Simulation summary

Calculations on LaSnAlTiO₆ (F4̄3m, cubic) (-2.4% uniaxial strain along [001]) with hybrid DFT (HSE06) yield a calculated band gap of 2.8 eV. Calculations on tin monosulfide (Pnma, orthorhombic) (+1% uniaxial strain along [001]) with HSE06@PBE (remark: doubtful: the k-points may have missed a band edge, or a crossing of bands) yield a calculated band gap of 1.0 eV. Experimentally, unstrained SnS (Pnma) has a band gap of 1.1 eV. With GW (G0W0 from PBE), we obtain for ordered InAl₀.₅Ga₀.₅Te₃ (P1, triclinic) a calculated band gap of 1.3 eV. Calculations on wurtzite gallium nitride (P6₃mc, hexagonal) with PBE+D3(BJ) yield a calculated band gap of 1.9 eV. In experiments on it, the band gap is 3.4 eV (2H).